First-principles data

[r2SCAN+rVV10] monoclinic Na3Cu4S4 [C2/m, monoclinic]: mass density = 3.96 g/cm^3, formation energy with respect to competing phases = -28 meV per atom, E_coh = 3.68 eV atom⁻¹, density of states at the Fermi energy = 0.35 per eV per atom
[r2SCAN+rVV10] cubic KSrTiNbO6 [F-43m, cubic]: mass density = 4.92 g/cm^3, formation energy with respect to competing phases = 18 meV per atom, E_coh = 6.33 eV atom⁻¹
[r2SCAN] rhombohedral In2Nb4O11 [R-3c, rhombohedral]: mass density = 6.00 g/cm^3, formation energy with respect to competing phases = 54 meV per atom, E_coh = 6.15 eV atom⁻¹
[r2SCAN+rVV10] monoclinic SrGe2Se3 [Cm, monoclinic]: mass density = 5.05 g/cm^3, E_coh = 3.86 eV atom⁻¹
[PBEsol] NbSbO4 [Pna21]: mass density = 5.74 g/cm^3; vs expt.: density = 5.68 g/cm³ (stibiocolumbite)
[r2SCAN] D022 TaAl3 [I4/mmm]: mass density = 6.95 g/cm^3, E_coh = 5.05 eV atom⁻¹, density of states at the Fermi energy = 0.16 per eV per atom; vs expt.: density = 7.02 g/cm³ (298 K), cohesive energy = 4.79 eV per atom (DO22, derived from heat of formation)
[r2SCAN] trigonal NaTl4 [P-3m1, trigonal]: mass density = 9.49 g/cm^3, E_coh = 1.91 eV atom⁻¹, density of states at the Fermi energy = 0.547 per eV per atom
[r2SCAN+rVV10] cubic CsBaAs [F-43m, cubic]: mass density = 4.37 g/cm^3, formation energy with respect to competing phases = 185 meV per atom, E_coh = 2.86 eV atom⁻¹
[r2SCAN+rVV10] orthorhombic Sr3Mg5BeN6 [Cmc21, orthorhombic]: mass density = 3.90 g/cm^3, formation energy with respect to competing phases = 85 meV per atom, E_coh = 4.07 eV atom⁻¹
[r2SCAN] Y2Rh4PbBi [R-3m]: mass density = 11.02 g/cm^3, formation energy with respect to competing phases = 73 meV per atom, E_coh = 4.96 eV atom⁻¹, density of states at the Fermi energy = 0.73 per eV per atom
[r2SCAN+rVV10] orthorhombic CsZnSbTe3 [Cmcm, orthorhombic]: mass density = 5.53 g/cm^3, formation energy with respect to competing phases = -12 meV per atom, E_coh = 2.75 eV atom⁻¹, density of states at the Fermi energy = 0.03 per eV per atom
[r2SCAN] CaCoH3 [Pm-3m]: mass density = 3.87 g/cm^3, formation energy with respect to competing phases = 2 meV per atom, E_coh = 3.28 eV atom⁻¹
[PBE] trigonal LaAuZnAsP [P3m1, trigonal]: mass density = 7.64 g/cm^3, formation energy with respect to competing phases = 10 meV per atom, E_coh = 3.72 eV atom⁻¹, density of states at the Fermi energy = 0.03 per eV per atom
[r2SCAN+D4] GeI2 [R-3m]: mass density = 4.96 g/cm^3, formation energy with respect to competing phases = -25 meV per atom
[vdW-DF-cx] orthorhombic HoSI [Pmmn, orthorhombic]: mass density = 5.43 g/cm^3, formation energy with respect to competing phases = 15 meV per atom
[r2SCAN+rVV10] monoclinic Li2AgBiSe3 [Cc, monoclinic]: mass density = 5.82 g/cm^3, E_coh = 3.17 eV atom⁻¹
[r2SCAN] cubic MoTcSb [F-43m, cubic]: mass density = 9.15 g/cm^3, E_coh = 4.78 eV atom⁻¹, density of states at the Fermi energy = 0.19 per eV per atom
[r2SCAN] cubic perovskite BaMoO3 [Pm-3m, cubic]: mass density = 7.01 g/cm^3, formation energy with respect to competing phases = -33 meV per atom, E_coh = 5.88 eV atom⁻¹, density of states at the Fermi energy = 0.31 per eV per atom; vs expt.: density = 7.079 g/cm³ (perovskite type, X-ray cell volume)
[r2SCAN+rVV10] KYCdTe3 [R3m]: mass density = 4.93 g/cm^3, formation energy with respect to competing phases = 24 meV per atom, E_coh = 3.61 eV atom⁻¹
[r2SCAN] tetragonal Na2LiSbS4 [I-42m, tetragonal]: mass density = 2.88 g/cm^3, formation energy with respect to competing phases = 33 meV per atom, E_coh = 3.19 eV atom⁻¹
[r2SCAN+rVV10] tetragonal RbCuSe [I41/amd, tetragonal]: mass density = 3.99 g/cm^3, formation energy with respect to competing phases = -6 meV per atom, E_coh = 3.35 eV atom⁻¹
[r2SCAN] CsAsO3 [Pma2]: mass density = 4.06 g/cm^3, formation energy with respect to competing phases = 46 meV per atom, E_coh = 4.04 eV atom⁻¹
[r2SCAN+rVV10] ThP2Se6 [P42/m]: mass density = 4.89 g/cm^3, formation energy with respect to competing phases = -36 meV per atom, E_coh = 4.07 eV atom⁻¹
[r2SCAN] L21 Co2TiAl: mass density = 6.49 g/cm^3, formation energy with respect to competing phases = -85 meV per atom, E_coh = 5.04 eV atom⁻¹, density of states at the Fermi energy = 0.25 per eV per atom